Calculated properties

Task: estimate the HSE06 result for trigonal CaLaIr (P3m1) (remark: without LO-TO splitting).
Answer: highest Γ-point phonon frequency 180 1/cm

Q: What does SevenNet-l3i5 (machine-learned potential) give for cubic RuGaGe (F-43m) (remark: without LO-TO splitting)?
A: The highest Γ-point phonon frequency is 207 1/cm.

Q: What does PET-OMat-S (machine-learned potential) give for CoCu (Pm-3m) (remark: without LO-TO splitting)?
A: The highest Γ-point phonon frequency is 266 1/cm.

Q: What does r2SCAN give for Al2WO6 (P-31m) (-3.6% biaxial strain in the (0001) plane, other dimensions held) (remark: without LO-TO splitting)?
A: The highest Γ-point phonon frequency is 962 1/cm.

Task: estimate the PBEsol result for orthorhombic LaYPt2 (Amm2) (remark: without LO-TO splitting).
Answer: highest Γ-point phonon frequency 154 1/cm

Q: What does PET-OMat-S (machine-learned potential) give for rhombohedral KLi2Sb (R3m) (remark: without LO-TO splitting)?
A: The highest Γ-point phonon frequency is 382 1/cm.

Task: estimate the r2SCAN result for orthorhombic KAuO2 (potassium aurate(III)) (Cmcm) (-0.75% isotropic strain within the (001) plane) (remark: without LO-TO splitting).
Answer: highest Γ-point phonon frequency 612 1/cm

Q: What does PBEsol+D3(BJ) give for trigonal Ca2MgH6 (P-3m1) (remark: without LO-TO splitting)?
A: The highest Γ-point phonon frequency is 1412 1/cm.

Task: estimate the PET-OMAD-S (machine-learned potential) result for orthorhombic Ta4Au (Fmmm) (-1% isotropic strain within the (010) plane) (remark: without LO-TO splitting).
Answer: highest Γ-point phonon frequency 165 1/cm

Q: What does PBEsol give for monoclinic TaNb3As2P2 (Cm) (-2.4% isotropic strain within the (001) plane) (remark: without LO-TO splitting)?
A: The highest Γ-point phonon frequency is 414 1/cm.

Task: estimate the HSE06 result for tetragonal MgHg2Zn2Se5 (I-4m2) (remark: without LO-TO splitting).
Answer: highest Γ-point phonon frequency 314 1/cm

Task: estimate the PET-MAD-S 1.6 (machine-learned potential) result for cubic VRu2Hg (Fm-3m) (external pressure of 10 GPa) (remark: without LO-TO splitting).
Answer: highest Γ-point phonon frequency 215 1/cm

Q: What does PBEsol give for Na2CdZn3AlGaSe8 (P1) (on the lattice of Na2CdZn3AlGaS8) (remark: without LO-TO splitting)?
A: The highest Γ-point phonon frequency is 411 1/cm.

Q: What does GFN1-xTB (tight binding) give for trigonal ordered In0.75Ga0.25P (P3m1) (remark: without LO-TO splitting)?
A: The highest Γ-point phonon frequency is 362 1/cm.

Task: estimate the PBEsol result for monoclinic Cd2GeO4 (cadmium orthogermanate) (C2/m) (fixed Cd2SnO4 cell) (remark: without LO-TO splitting).
Answer: highest Γ-point phonon frequency 613 1/cm

Task: estimate the PBEsol result for hexagonal Sc3Sn (P6_3/mmc) (remark: without LO-TO splitting).
Answer: highest Γ-point phonon frequency 252 1/cm